| Crystal | Space group | Theory | Resistivity–mean free path product along the worst axis [×10⁻¹⁶ Ω m²] |
|---|---|---|---|
| Mg₃ZnAl | C2/m | r²SCAN | 14.5 |
| V₃Ru₅ | Cmmm | r²SCAN | 15.0 |
| Zn3Ga | I4/mmm | r²SCAN | 6.86 |
| LaPdZn₂Si | Imm2 | r²SCAN | 16.1 |